Relaxed structures from a DFT study of these cases:
- C on O's site with added H near the interface of amorphous HfO2 on amorphous InGaZnO4
- C on O's site near the interface of amorphous HfO2 on amorphous InGaZnO4

They can include metastable forms and reference structures, such as a clean host or a free molecule. Learned potentials proposed many of the starting structures, and made any amorphous part.

A periodic cell (CGa20HHf40In20O159Zn20, charge +2, net moment 1 μB), relaxed in r2SCAN:
261
Lattice="11 0 0 0 11 0 0 0 26.3517" pbc="T T T"
O 7.835 0.992 0.028
O 6.046 8.348 0.177
O 5.255 0.005 0.396
O 10.593 7.574 0.374
O 4.351 5.69 0.465
O 3.391 8.18 0.706
Ga 1.167 4.359 0.8
H 9.876 5.708 0.753
In 9.51 2.348 0.903
Zn 5.237 1.952 1.001
C 10.697 6.397 0.997
O 7.679 9.705 1.619
O 0.724 10.044 1.622
Zn 6.988 7.544 1.733
In 9.736 9.293 1.712
In 1.793 0.942 1.809
O 7.102 5.47 1.841
In 4.786 9.522 1.802
O 0.7 2.782 1.928
Zn 7.344 0.57 2.083
O 3.63 2.03 2.169
O 6.639 2.404 2.289
O 1.934 5.14 2.297
In 3.625 6.517 2.281
O 8.773 7.441 2.578
O 9.215 1.059 2.678
O 9.241 3.798 2.689
Ga 0.615 6.513 2.719
O 5.31 7.735 2.843
O 3.123 10.361 2.757
Zn 6.075 4.104 2.877
Ga 8.68 5.557 2.917
O 1.847 7.771 2.996
Zn 3.026 3.538 3.124
O 5.825 10.813 3.344
Ga 1.515 9.548 3.518
O 4.481 4.815 3.556
Zn 4.155 0.801 3.688
Zn 8.159 2.446 3.845
In 0.141 3.74 3.811
O 10.383 9.316 3.843
O 1.178 0.556 3.967
O 10.454 5.833 3.99
In 10.16 0.382 4.551
O 7.739 5.955 4.58
O 1.986 3.807 4.748
In 9.155 7.76 4.694
In 5.724 7.22 4.819
Ga 6.793 10.377 4.826
O 3.576 6.803 4.91
O 6.757 3.248 5.003
O 7.256 8.649 5.041
O 8.147 0.629 5.225
O 10.179 2.585 5.211
O 3.718 1.625 5.353
O 2.037 9.404 5.367
In 3.594 4.825 5.622
Ga 7.232 4.761 5.918
In 1.98 0.585 6.046
Zn 5.395 2.109 6.046
Ga 2.954 8.008 6.119
O 5.931 0.072 6.309
O 5.635 5.638 6.296
O 10.952 10.739 6.458
O 9.884 7.587 6.61
O 4.739 8.431 6.673
Ga 10.637 3.052 6.947
Zn 0.405 8.819 6.857
Ga 7.726 0.967 7.078
O 8.305 4.891 7.407
O 1.81 7.429 7.414
O 0.052 4.767 7.456
Ga 4.845 10.114 7.455
O 0.992 1.905 7.603
O 3.267 4.512 7.628
Ga 9.735 6.089 7.629
O 6.452 2.247 7.671
O 3.094 10.651 7.666
O 9.18 2.167 7.757
Zn 5.538 6.957 7.767
O 8.454 10.586 8.055
Zn 1.712 5.614 8.157
In 10.389 0.401 8.434
O 7.191 7.266 8.695
O 0.57 9.543 8.842
In 7.794 3.444 8.933
O 5.727 10.396 9.016
Zn 2.018 2.26 9.165
Ga 4.193 4.519 9.313
O 4.508 6.424 9.29
In 7.549 9.195 9.262
Ga 2.362 9.984 9.26
Zn 5.495 1.374 9.435
O 10.251 6.669 9.36
O 3.931 2.657 9.545
O 6.096 4.463 10.034
O 3.638 8.886 9.982
O 2.381 5.403 10.14
Ga 10.875 8.342 10.09
O 2.15 0.458 10.282
O 7.17 1.936 10.273
O 10.093 0.94 10.404
O 8.979 3.973 10.618
In 6.335 6.589 10.571
Ga 3.145 7.141 10.568
O 9.256 9.052 10.614
Ga 9.615 5.691 10.806
O 1.355 2.746 10.957
O 1.383 7.924 11.077
O 6.478 8.779 11.097
Ga 4.9 9.833 11.091
O 5.057 0.653 11.299
In 8.319 0.645 11.368
Zn 0.641 0.617 11.561
In 3.393 1.826 11.573
O 8.177 6.448 11.646
Zn 6.782 3.353 11.7
Ga 1.703 4.399 11.662
O 10.981 5.194 11.928
O 4.551 6.744 11.901
O 3.518 3.913 12.121
In 9.848 3.239 12.471
In 8.58 8.459 12.568
O 0.271 9.966 12.581
O 4.191 9.392 12.758
O 7.928 2.175 12.895
Ga 4.481 5.21 12.889
Ga 1.05 8.341 12.964
O 8.12 10.521 13.059
O 10.771 1.566 13.209
O 6.221 4.547 13.166
O 2.653 1.017 13.338
O 2.005 6.696 13.435
O 10.387 7.485 13.364
Zn 5.502 8.227 13.429
O 1.194 3.925 13.597
Zn 7.779 5.823 13.743
O 7.21 7.647 13.864
O 9.38 4.607 14.028
Zn 10.253 10.731 13.97
Hf 0.223 5.732 14.131
Zn 3.283 10.316 14.136
Hf 1.424 2.121 14.457
Hf 7.451 1.001 14.638
O 4.26 5.501 14.716
O 1.854 8.864 14.731
O 5.678 2.278 15.048
Hf 3 7.13 15.238
O 4.724 8.207 15.287
Hf 5.705 4.256 15.382
O 8.984 10.918 15.443
O 0.673 0.336 15.552
O 6.095 10.847 15.683
O 8.443 2.391 15.765
O 2.877 2.618 15.834
O 7.354 5.263 15.759
O 1.647 5.665 15.823
O 0.105 2.823 15.945
O 10.203 6.042 15.93
O 3.367 10.724 16.053
Hf 9.209 4.289 16.229
Hf 4.522 1.282 16.474
Hf 10.025 1.187 16.63
Hf 5.868 9.059 16.694
Hf 1.349 9.745 16.69
O 7.573 8.13 16.902
O 2.448 7.864 17.105
O 10.836 8.299 17.148
O 5.372 4.262 17.308
Hf 0.614 6.436 17.433
Hf 1.761 3.362 17.456
O 10.881 4.359 17.68
O 5.135 7.403 17.868
O 10.471 10.628 17.895
O 5.85 1.452 17.992
O 8.32 4.648 18.03
Hf 6.797 6.136 18.105
Hf 9.07 8.815 18.131
O 3.485 2.289 18.236
O 9.381 2.051 18.368
O 2.262 10.247 18.359
O 2.125 5.154 18.53
O 5.15 9.908 18.486
O 1.06 1.946 18.618
O 7.994 10.463 18.596
Hf 3.642 8.477 18.948
Hf 5.249 3.193 19.077
O 8.125 7.242 19.175
O 10.585 6.154 19.327
Hf 9.801 3.905 19.358
Hf 2.58 0.872 19.628
O 1.746 7.751 19.585
Hf 6.325 0.244 19.714
Hf 9.655 0.483 19.69
O 5.888 5.271 19.659
O 6.886 2.461 20.089
O 10.01 8.908 20.055
O 4.571 1.275 20.336
Hf 1.375 5.766 20.325
O 4.318 7.586 20.649
O 3.02 9.915 20.579
O 0.474 0.176 20.668
O 4.191 3.816 20.723
O 0.481 4.019 20.682
O 8.728 4.918 20.741
O 9.612 2.292 20.872
Hf 9.239 6.972 20.948
Hf 0.973 9.088 20.881
O 8.132 0.104 20.989
O 2.293 2.005 21.34
O 5.9 10.014 21.429
Hf 4.702 5.657 21.465
Hf 7.548 3.515 21.662
O 0.262 7.127 21.67
Hf 0.407 2.29 21.848
O 7.67 7.995 21.808
O 2.599 5.89 21.915
O 6.544 5.212 22.238
Hf 4.159 9.24 22.24
Hf 4.152 2.321 22.259
O 2.137 8.688 22.541
Hf 7.673 9.921 22.538
O 4.011 0.211 22.847
O 6.204 2.351 22.818
O 9.054 6.258 22.976
O 9.752 9.265 23.07
O 4.236 4.283 23.151
O 5.131 7.522 23.196
O 0.693 0.933 23.441
O 8.598 3.291 23.362
Hf 1.639 6.936 23.365
O 0.389 3.486 23.506
Hf 7.099 6.733 23.491
O 8.623 0.503 23.788
O 3.263 2.161 24.21
O 7.577 8.611 24.335
O 6.242 0.048 24.375
Hf 9.724 4.619 24.448
O 0.086 6.246 24.433
Hf 10.378 10.757 24.399
Hf 7.336 2.019 24.586
O 3.001 6.289 24.659
Hf 9.735 7.825 24.686
O 0.613 8.95 24.727
O 3.834 9.296 24.662
Hf 4.174 0.29 24.846
O 5.89 5.75 24.932
Hf 1.264 2.276 24.962
Hf 4.173 4.3 25.128
O 8.503 6.208 25.301
Hf 4.537 7.377 25.412
O 5.538 2.795 25.603
O 8.319 3.531 25.806
O 10.789 1.164 25.909
O 9.314 9.6 25.881
Hf 7.22 10.004 25.902
O 10.855 3.776 25.984
O 2.401 0.45 26.07
O 2.45 3.656 26.057
Zn 7.143 5.05 26.317
In 1.849 9.322 26.312

A periodic cell (CGa20HHf40In20O159Zn20, charge +1, net moment 2 μB), relaxed in r2SCAN:
261
Lattice="11 0 0 0 11 0 0 0 26.3517" pbc="T T T"
O 7.912 1.106 0.046
O 6.037 8.396 0.11
In 1.723 9.297 0.208
O 4.361 5.68 0.436
O 5.22 0.061 0.468
H 9.191 4.956 0.542
Ga 0.873 4.282 0.742
O 3.413 8.233 0.656
In 9.648 2.013 0.922
C 10.155 5.35 0.875
Zn 5.189 1.999 0.98
O 0.098 7.8 1.113
O 7.646 9.775 1.499
Zn 6.953 7.47 1.565
O 7.06 5.393 1.772
In 4.824 9.533 1.799
O 0.713 10.211 1.813
In 1.868 0.987 1.889
In 9.671 9.499 1.891
Zn 7.244 0.577 2.034
O 0.656 2.758 1.975
O 1.805 5.321 2.045
O 3.62 2.132 2.198
In 3.612 6.566 2.191
O 6.56 2.361 2.381
Ga 0.63 6.738 2.548
O 8.692 7.455 2.455
O 9.24 0.835 2.67
O 9.147 3.697 2.828
Ga 8.678 5.535 2.772
O 5.33 7.722 2.788
O 3.185 10.417 2.805
Zn 6.053 4.106 2.919
Zn 2.918 3.721 2.956
O 1.968 7.826 3.097
O 5.834 10.806 3.393
O 4.435 4.874 3.496
Ga 1.607 9.601 3.593
Zn 4.224 0.898 3.703
O 10.461 5.956 3.747
In 0.068 3.833 3.815
Zn 8.067 2.386 3.869
O 10.34 9.31 3.946
O 1.221 0.577 4.069
O 7.772 5.937 4.509
In 10.193 0.402 4.62
O 1.952 3.959 4.622
In 9.134 7.703 4.637
In 5.724 7.231 4.768
Ga 6.811 10.381 4.86
O 6.696 3.283 5.016
O 3.614 6.824 4.969
O 7.261 8.645 5.046
O 8.146 0.687 5.225
O 10.241 2.59 5.239
O 3.718 1.704 5.372
O 2.059 9.424 5.447
In 3.606 4.82 5.569
Ga 7.26 4.789 5.886
In 2.01 0.616 6.096
Zn 5.38 2.154 6.096
Ga 2.982 8.012 6.172
O 5.952 0.096 6.336
O 5.673 5.668 6.263
O 10.962 10.747 6.508
O 9.91 7.553 6.557
O 4.757 8.464 6.71
Zn 0.401 8.816 6.841
Ga 10.649 3.055 6.974
Ga 7.726 0.986 7.097
O 0.073 4.776 7.447
O 8.333 4.891 7.38
O 1.819 7.44 7.453
Ga 4.867 10.135 7.485
O 1.007 1.918 7.629
O 3.295 4.504 7.584
Ga 9.752 6.097 7.625
O 6.46 2.267 7.691
Zn 5.572 6.964 7.74
O 3.129 10.706 7.71
O 9.187 2.172 7.774
Zn 1.739 5.607 8.134
O 8.456 10.59 8.052
In 10.39 0.401 8.458
O 7.219 7.257 8.688
In 7.799 3.47 8.931
O 0.586 9.55 8.854
O 5.755 10.412 9.043
Zn 2.029 2.26 9.185
Ga 4.205 4.524 9.282
O 4.519 6.432 9.255
In 7.565 9.186 9.259
Ga 2.374 9.989 9.274
Zn 5.499 1.385 9.448
O 10.264 6.679 9.351
O 3.939 2.665 9.549
O 6.101 4.469 10.013
O 3.655 8.895 9.988
O 2.407 5.386 10.113
Ga 10.894 8.343 10.094
O 2.162 0.459 10.302
O 7.177 1.952 10.268
O 10.09 0.939 10.422
Ga 3.159 7.136 10.541
O 9.03 3.969 10.578
In 6.335 6.587 10.562
O 9.267 9.044 10.607
Ga 9.635 5.691 10.796
O 1.347 2.746 10.959
O 1.405 7.907 11.068
O 6.487 8.762 11.083
Ga 4.922 9.832 11.105
O 5.071 0.659 11.314
In 8.302 0.635 11.359
Zn 0.65 0.607 11.569
In 3.401 1.826 11.586
Ga 1.712 4.399 11.649
O 8.183 6.43 11.626
Zn 6.753 3.324 11.704
O 0.009 5.205 11.908
O 4.546 6.736 11.873
O 3.51 3.908 12.129
In 9.863 3.212 12.433
In 8.58 8.44 12.559
O 0.271 9.935 12.55
O 4.222 9.396 12.775
O 7.927 2.157 12.876
Ga 4.466 5.221 12.885
Ga 1.062 8.318 12.96
O 8.05 10.49 13.021
O 6.191 4.521 13.139
O 10.777 1.545 13.198
O 2.646 0.995 13.327
O 10.393 7.472 13.346
O 2.017 6.681 13.434
Zn 5.517 8.241 13.479
O 1.191 3.906 13.585
Zn 7.765 5.78 13.705
O 7.214 7.611 13.843
O 9.392 4.586 13.972
Zn 10.28 10.703 13.952
Hf 0.226 5.712 14.116
Zn 3.285 10.304 14.152
Hf 1.434 2.111 14.458
Hf 7.42 0.957 14.611
O 4.259 5.506 14.712
O 1.849 8.846 14.728
O 5.653 2.248 15.051
Hf 2.99 7.125 15.257
O 4.709 8.208 15.312
Hf 5.674 4.225 15.385
O 8.968 10.868 15.377
O 0.672 0.304 15.506
O 8.432 2.348 15.7
O 7.346 5.194 15.666
O 6.089 10.824 15.713
O 2.883 2.607 15.836
O 1.646 5.647 15.815
O 0.097 2.785 15.92
O 10.193 6.009 15.895
O 3.352 10.719 16.054
Hf 9.189 4.256 16.179
Hf 4.522 1.255 16.508
Hf 10.002 1.149 16.555
Hf 1.311 9.729 16.702
Hf 5.84 9.035 16.758
O 7.516 8.04 16.91
O 2.4 7.847 17.126
O 10.802 8.258 17.111
O 5.383 4.276 17.321
Hf 0.593 6.408 17.42
Hf 1.764 3.345 17.464
O 10.885 4.335 17.635
O 10.479 10.599 17.815
O 8.307 4.613 17.95
O 5.087 7.402 17.897
O 5.853 1.467 18.022
Hf 6.744 6.103 18.121
Hf 9.039 8.751 18.116
O 9.329 1.986 18.273
O 3.469 2.27 18.252
O 2.25 10.257 18.344
O 2.114 5.136 18.536
O 5.102 9.918 18.51
O 7.959 10.399 18.541
O 1.026 1.978 18.654
Hf 3.547 8.495 18.991
Hf 5.215 3.212 19.129
O 8.11 7.183 19.179
Hf 9.819 3.791 19.282
O 10.589 6.125 19.298
Hf 9.665 0.432 19.616
Hf 6.307 0.248 19.72
Hf 2.555 0.839 19.666
O 5.839 5.289 19.681
O 1.669 7.768 19.676
O 9.977 8.895 19.966
O 6.843 2.508 20.145
Hf 1.384 5.761 20.342
O 4.559 1.269 20.363
O 8.642 4.796 20.536
O 0.5 0.163 20.6
O 4.268 7.595 20.643
O 2.988 9.92 20.609
O 9.689 2.21 20.725
O 0.421 4.036 20.714
O 4.161 3.823 20.77
O 8.105 0.17 20.901
Hf 9.255 6.719 20.882
Hf 0.798 9.115 21.015
O 2.267 1.99 21.374
O 5.975 9.924 21.428
Hf 4.682 5.711 21.554
Hf 7.539 3.542 21.706
O 0.163 7.014 21.736
Hf 0.373 2.251 21.841
O 7.89 7.833 21.852
O 2.555 5.912 21.959
Hf 4.179 9.217 22.232
Hf 4.125 2.331 22.294
O 6.511 5.204 22.27
Hf 7.878 9.784 22.368
O 2.082 8.668 22.591
O 10.058 9.538 22.56
O 4.024 0.222 22.833
O 6.17 2.434 22.866
O 8.943 5.66 22.861
O 5.073 7.378 23.08
O 8.766 2.863 23.188
O 4.149 4.277 23.193
O 0.604 0.828 23.425
Hf 1.544 6.931 23.403
O 0.436 3.408 23.507
Hf 7.22 6.732 23.548
O 8.5 0.146 23.983
O 7.204 8.799 24.098
O 3.254 2.124 24.291
Hf 9.696 4.42 24.266
Hf 10.384 10.451 24.323
Hf 7.338 2.02 24.538
O 3.963 9.263 24.506
O 6.113 0.353 24.576
O 0.08 6.04 24.576
O 2.942 6.315 24.694
Hf 4.124 0.238 24.851
O 5.876 5.841 24.889
O 0.615 8.679 24.855
Hf 1.21 2.06 24.97
Hf 3.972 4.333 25.154
O 8.457 6.503 25.248
Hf 4.565 7.406 25.296
O 8.132 3.742 25.437
Hf 10.131 7.398 25.737
O 5.53 3.076 25.759
Hf 7.243 10.043 25.763
O 10.853 0.771 25.915
O 10.673 3.289 25.896
O 9.294 9.315 25.865
O 2.23 3.664 26.021
O 2.407 0.366 26.124
Zn 6.734 4.799 26.304

A periodic cell (CGa20HHf40In20O159Zn20, charge -1), relaxed in r2SCAN:
261
Lattice="11 0 0 0 11 0 0 0 26.3517" pbc="T T T"
O 7.96 1.111 0.044
O 6.041 8.4 0.105
H 9.461 4.676 0.252
In 1.675 9.315 0.254
O 4.312 5.734 0.435
O 5.215 0.1 0.492
Ga 0.774 4.326 0.703
C 10.161 5.411 0.661
O 3.415 8.293 0.671
In 9.714 1.942 0.976
Zn 5.181 2.036 1.034
O 0.147 7.882 1.122
O 7.619 9.802 1.502
Zn 6.934 7.463 1.586
O 7.127 5.416 1.682
In 4.837 9.566 1.823
In 1.896 1.003 1.937
O 0.647 2.74 1.948
In 9.664 9.459 1.9
O 0.733 10.248 1.894
Zn 7.254 0.613 2.041
O 1.825 5.324 2.048
Ga 8.978 5.523 2.223
In 3.604 6.601 2.208
O 3.619 2.159 2.256
O 6.547 2.384 2.44
O 8.676 7.49 2.443
Ga 0.648 6.753 2.514
O 9.251 0.753 2.678
O 9.141 3.649 2.807
O 5.323 7.742 2.799
Zn 2.926 3.796 2.921
Zn 6.173 4.212 2.9
O 3.206 10.434 2.868
O 1.984 7.824 3.136
O 5.844 10.836 3.414
O 4.497 4.884 3.502
Ga 1.602 9.602 3.607
Zn 4.245 0.935 3.741
O 10.456 5.96 3.696
In 0.049 3.844 3.783
Zn 8.067 2.44 3.906
O 10.333 9.269 3.981
O 1.22 0.592 4.116
In 10.182 0.366 4.613
O 1.947 3.969 4.609
O 7.611 5.978 4.583
In 9.088 7.589 4.572
In 5.757 7.163 4.762
Ga 6.819 10.369 4.865
O 3.64 6.806 4.997
O 6.723 3.248 5.115
O 7.25 8.642 5.068
O 8.148 0.683 5.243
O 10.249 2.59 5.232
O 3.715 1.721 5.421
O 2.039 9.415 5.474
In 3.61 4.785 5.572
Ga 7.218 4.802 5.932
In 1.998 0.623 6.107
Zn 5.388 2.156 6.118
Ga 2.976 7.999 6.172
O 5.956 0.09 6.353
O 5.592 5.585 6.367
O 9.892 7.527 6.522
O 10.943 10.746 6.523
O 4.727 8.47 6.753
Zn 0.369 8.805 6.776
Ga 10.638 3.054 6.959
Ga 7.721 0.987 7.095
O 8.315 4.899 7.42
O 0.052 4.767 7.47
O 1.798 7.437 7.454
Ga 4.857 10.144 7.492
O 0.989 1.918 7.645
O 3.241 4.472 7.604
Ga 9.74 6.098 7.615
O 6.443 2.237 7.744
Zn 5.547 6.968 7.739
O 3.125 10.736 7.728
O 9.177 2.176 7.776
Zn 1.72 5.611 8.122
O 8.439 10.609 8.092
In 10.384 0.406 8.459
O 7.192 7.262 8.696
In 7.794 3.466 8.937
O 0.577 9.557 8.859
O 5.731 10.403 9.068
Zn 2.032 2.279 9.177
Ga 4.192 4.529 9.268
O 4.498 6.435 9.266
O 10.245 6.689 9.35
In 7.549 9.185 9.262
Ga 2.361 9.997 9.27
Zn 5.502 1.387 9.452
O 3.935 2.671 9.568
O 6.089 4.472 10.015
O 3.632 8.9 10.001
O 2.391 5.393 10.126
Ga 10.884 8.348 10.085
O 2.161 0.466 10.309
O 7.174 1.961 10.294
O 10.085 0.951 10.427
Ga 3.144 7.138 10.543
O 9.027 3.973 10.585
In 6.32 6.584 10.561
O 9.257 9.05 10.613
Ga 9.629 5.696 10.792
O 1.338 2.755 10.958
O 1.387 7.907 11.071
O 6.476 8.757 11.093
Ga 4.915 9.839 11.095
O 5.07 0.666 11.324
In 8.302 0.633 11.363
Zn 0.65 0.624 11.565
In 3.398 1.833 11.584
Ga 1.706 4.407 11.65
O 8.175 6.432 11.626
Zn 6.744 3.321 11.71
O 0.004 5.219 11.907
O 4.536 6.744 11.881
O 3.497 3.91 12.148
In 9.865 3.216 12.43
O 0.27 9.948 12.544
In 8.571 8.446 12.56
O 4.219 9.411 12.774
O 7.933 2.16 12.884
Ga 4.457 5.227 12.889
Ga 1.059 8.331 12.957
O 8.021 10.49 13.02
O 6.178 4.521 13.13
O 10.789 1.559 13.2
O 2.651 1.01 13.33
O 2.015 6.696 13.433
O 10.389 7.489 13.351
Zn 5.513 8.252 13.475
O 1.188 3.921 13.586
Zn 7.755 5.778 13.689
O 7.207 7.613 13.843
O 9.395 4.596 13.961
Zn 10.306 10.715 13.959
Hf 0.225 5.726 14.115
Zn 3.295 10.321 14.159
Hf 1.448 2.129 14.466
Hf 7.421 0.962 14.611
O 4.26 5.525 14.715
O 1.851 8.866 14.72
O 5.654 2.254 15.063
Hf 2.988 7.148 15.258
O 4.709 8.23 15.312
Hf 5.665 4.233 15.397
O 8.979 10.874 15.361
O 0.687 0.321 15.494
O 7.346 5.186 15.628
O 8.437 2.353 15.691
O 6.099 10.833 15.722
O 2.896 2.63 15.842
O 1.647 5.666 15.809
O 0.1 2.798 15.916
O 10.194 6.019 15.888
O 3.358 10.745 16.055
Hf 9.19 4.265 16.166
Hf 10.007 1.16 16.546
Hf 4.537 1.268 16.537
Hf 1.312 9.749 16.712
Hf 5.85 9.041 16.768
O 7.516 8.025 16.909
O 2.399 7.869 17.12
O 10.802 8.268 17.099
O 5.394 4.282 17.328
Hf 0.591 6.422 17.423
Hf 1.777 3.364 17.477
O 10.888 4.344 17.634
O 10.503 10.613 17.781
O 8.299 4.616 17.912
O 5.09 7.418 17.895
O 5.88 1.49 18.04
Hf 6.744 6.113 18.139
Hf 9.038 8.751 18.116
O 9.318 1.963 18.261
O 3.484 2.282 18.262
O 2.253 10.287 18.342
O 2.109 5.16 18.535
O 5.108 9.943 18.498
O 7.952 10.395 18.513
O 1.03 2.003 18.654
Hf 3.548 8.521 19.004
Hf 5.243 3.228 19.17
O 8.113 7.196 19.198
Hf 9.825 3.74 19.264
O 10.578 6.174 19.275
Hf 9.697 0.396 19.622
Hf 6.328 0.262 19.736
Hf 2.571 0.858 19.693
O 5.816 5.316 19.676
O 1.666 7.796 19.666
O 9.975 9.029 19.927
O 6.863 2.555 20.197
Hf 1.365 5.785 20.348
O 4.583 1.289 20.372
O 8.602 4.76 20.438
O 0.545 0.17 20.591
O 4.263 7.606 20.632
O 3.036 9.95 20.594
O 9.741 2.179 20.695
O 0.391 4.064 20.704
O 4.152 3.833 20.78
O 8.121 0.164 20.893
Hf 9.246 6.629 20.892
Hf 0.78 9.134 21.016
O 2.276 2.002 21.398
O 6.001 9.914 21.412
Hf 4.641 5.728 21.566
O 0.14 7.034 21.697
Hf 7.589 3.598 21.784
Hf 0.376 2.258 21.884
O 7.946 7.799 21.863
O 2.534 5.943 21.953
Hf 4.193 9.244 22.248
Hf 4.146 2.352 22.332
O 6.462 5.214 22.256
Hf 7.917 9.756 22.363
O 10.093 9.522 22.537
O 2.082 8.714 22.563
O 4.068 0.244 22.843
O 8.871 5.471 22.776
O 6.209 2.459 22.899
O 5.042 7.387 23.065
O 8.874 2.769 23.154
O 4.121 4.287 23.212
O 0.576 0.807 23.439
Hf 1.532 6.986 23.416
O 0.512 3.42 23.5
Hf 7.182 6.723 23.537
O 8.533 0.088 23.988
O 7.164 8.808 24.059
O 3.272 2.12 24.305
Hf 9.746 4.376 24.292
O 0.019 6.061 24.386
Hf 10.414 10.357 24.366
Hf 7.443 1.948 24.504
O 3.975 9.285 24.496
O 6.143 0.354 24.599
O 2.904 6.349 24.7
Hf 4.156 0.253 24.884
O 5.833 5.868 24.886
O 0.654 8.627 24.869
Hf 1.216 1.978 25.005
O 8.422 6.53 25.123
Hf 3.907 4.351 25.186
O 8.054 3.746 25.299
Hf 4.544 7.427 25.322
O 5.439 3.146 25.849
O 10.622 3.056 25.787
Hf 10.127 7.246 25.761
Hf 7.276 10.013 25.775
O 9.281 9.253 25.884
O 10.92 0.584 25.957
O 2.161 3.667 26.019
O 2.446 0.386 26.154
Zn 6.717 4.775 26.252
